We ran r²SCAN on CrFe2Pt [P4/mmm] and found that its N_3d(E_F) of Cr in states/(eV·Cr atom) is 0.21, its N_3d(E_F) of Fe in states/(eV·Fe atom) is 0.45 and its N_5d(E_F) of Pt in states/(eV·Pt atom) is 0.090.